crystal & case & method & remark & result \\
\hline
amorphous gallium zinc oxide with an atomic Ga:Zn ratio of 1:5 & Zn atom (bonded to 4 O; to 3 O without the defect; 2.50 Å from the defect) at interstitial H (charge -1; as a hydroxyl; nearest metals Zn at 2.5 Å, Zn at 2.5 Å, Zn at 2.6 Å, Zn at 2.6 Å and Zn at 2.9 Å) & HSE06 on r2SCAN geometries & such values missed their lab check; a learned potential made the glass; it may ionize in a larger cell; metals trap two of the electrons, and in HSE06 such forms are almost never as stable as charge +1; includes a lasting rearrangement of the glass & ⁶⁷Zn C_Q 19.7 MHz \\
a-InGaZnO (In:Ga:Zn = 2:1:3) & Zn atom (bonded to 4 O; 2.32 Å from the defect) at interstitial H (charge -1; as a hydroxyl; nearest metals Zn at 2.3 Å, In at 2.5 Å, Zn at 2.6 Å, In at 2.8 Å and In at 2.8 Å) & DFT (r2SCAN) & such values missed their lab check; a learned potential made the glass; it may ionize in a larger cell; metals trap two of the electrons, and in HSE06 such forms are almost never as stable as charge +1 & ⁶⁷Zn C_Q -19.9 MHz; asymmetry parameter of the nuclear quadrupole interaction 0.67 \\
amorphous indium zinc oxide with an atomic In:Zn ratio of 1:2 & Zn atom (bonded to 5 O at 2.01 to 2.22 Å), non-defective cell, melt-quench realization 5 & HSE06 on r2SCAN geometries & such values missed their lab check; a learned potential made the glass & ⁶⁷Zn C_Q 24.3 MHz \\
amorphous In-Zn oxide (In:Zn = 1:5) & Zn atom (bonded to 4 O at 1.95 to 2.03 Å), defect-free, quenched sample 6 & DFT (r2SCAN) & such values missed their lab check; a learned potential made the glass & ⁶⁷Zn C_Q 13.7 MHz; asymmetry parameter of the nuclear quadrupole interaction 0.66 \\
amorphous gallium zinc oxide with an atomic Ga:Zn ratio of 2:1 & Zn atom (bonded to 4 O; 3.44 Å from the defect) at interstitial H (charge -1; as H on metal; nearest metals Ga at 1.7 Å, Zn at 1.8 Å, Ga at 2.2 Å, Zn at 3.0 Å and Ga at 3.1 Å) & LAK on r2SCAN geometries & such values missed their lab check; a learned potential made the glass; usually not the lowest form at this charge & ⁶⁷Zn C_Q 28.0 MHz \\
amorphous Ga-Zn oxide (Ga:Zn = 1:1) & Zn atom (neighbours O at 2.02, 2.02 and 2.08 Å; H at 1.58 Å; nearest metal Ga at 2.84 Å; 1.58 Å from the defect) at interstitial H (charge -1; as H on metal; nearest metals Zn at 1.6 Å, Zn at 1.8 Å, Ga at 3.1 Å, Ga at 3.2 Å and Zn at 3.3 Å) & LAK on r2SCAN geometries & such values missed their lab check; a learned potential made the glass; usually not the lowest form at this charge & ⁶⁷Zn C_Q 35.7 MHz; asymmetry parameter of the nuclear quadrupole interaction 0.51 \\